DFT results

Compound; Symmetry; System; Theory; Ionization potential [eV]
Ag3PO4; P-43n; (110) surface; r2SCAN meta-GGA; 5.29
Cu2Si2O5; I4/mmm; (110) face; r2SCAN+U; 6.05